formula  space group  theory  bulk modulus [GPa]
Cd1 Hg4 S1 Se4  #44  PET-OMAD-S (machine-learned potential)  51
Fe5 Ni1  #10  EAM (force field)  123
Cd4SSe2Te  P2/m  GGA-PBEsol  69
Li1 Ni4 Sb1  #12  HSE  147